Simulation summary

[r2SCAN+rVV10 with HSE06 band edges] cubic CdSe(110)/orthorhombic BaPdS2(110) heterojunction: valence band offset (film relative to the substrate) = -0.184 eV, conduction band offset (film relative to the substrate) = 0.00370 eV
[r2SCAN+rVV10 with HSE06 band edges] Fm-3m RbCl(100) on Pmn21 Cu2CdGeS4(110): valence band offset (film relative to the substrate) = -2.45 eV, conduction band offset (film relative to the substrate) = 2.15 eV
[r2SCAN+rVV10 with HSE06 band edges] cubic NaCl(100)/cubic Ge(100) heterojunction, coincidence cell 3: valence band offset (film relative to the substrate) = -4.01 eV, conduction band offset (film relative to the substrate) = 2.00 eV
[r2SCAN+rVV10 with HSE06 band edges] hexagonal CdS(10-10)/hexagonal PrBr3(10-10) heterojunction (remark: 4f levels left out): valence band offset (film relative to the substrate) = 0.958 eV, conduction band offset (film relative to the substrate) = -1.16 eV
[r2SCAN+rVV10 with HSE06 band edges] cubic LiF(100)/tetragonal Cu2WS4(001) heterojunction: valence band offset (film relative to the substrate) = -3.05 eV, conduction band offset (film relative to the substrate) = 6.49 eV
[r2SCAN+rVV10 with HSE06 band edges] Fm-3m CaF2(111) on R-3m Al4C3(0001): valence band offset (film relative to the substrate) = -6.12 eV, conduction band offset (film relative to the substrate) = 1.23 eV
[r2SCAN+rVV10 with HSE06 band edges] P63mc AlN(11-20) on P-3m1 SrMg2Bi2(0001), fit 2: valence band offset (film relative to the substrate) = -3.09 eV, conduction band offset (film relative to the substrate) = 1.99 eV
[r2SCAN+rVV10 with HSE06 band edges] cubic NaF(100)/tetragonal CuPN2(101) heterojunction: valence band offset (film relative to the substrate) = -3.09 eV, conduction band offset (film relative to the substrate) = 2.46 eV
[r2SCAN+rVV10 with HSE06 band edges] cubic KF(100)/tetragonal AlGaAs2(001) [zincblende (100)] heterojunction: valence band offset (film relative to the substrate) = -3.86 eV, conduction band offset (film relative to the substrate) = 2.79 eV
[r2SCAN+rVV10 with HSE06 band edges] cubic KCl(100)/hexagonal CdS(11-20) heterojunction: valence band offset (film relative to the substrate) = -1.35 eV, conduction band offset (film relative to the substrate) = 3.06 eV
[r2SCAN+rVV10 with HSE06 band edges] hexagonal Na3Sb(0001)/rhombohedral RbLaO2(10-14) heterojunction: valence band offset (film relative to the substrate) = 2.26 eV, conduction band offset (film relative to the substrate) = -1.59 eV
[r2SCAN+rVV10 with HSE06 band edges] cubic MgO(100)/cubic CaTe(100) heterojunction: valence band offset (film relative to the substrate) = -2.49 eV, conduction band offset (film relative to the substrate) = 2.18 eV